Ni on Zr's site in monoclinic ZrO2 (P21/c) (charge -1, spin 1/2, about C1 symmetry, nucleus: Zr with 7 O at 2.05 to 2.30 Å, 3.8 Å from the atom with the most spin) was studied in r2SCAN on HSE06 geometries (remark: not checked against measurements), where its quadrupole coupling eQVzz/h of ⁹¹Zr equals -27.4 MHz.